First-principles data

MACE-MPA-0 (machine-learned potential) gives orthorhombic Hg3ZnS3Te (Pmm2) (remark: without LO-TO splitting) a highest zone-center phonon frequency of 204 cm-1.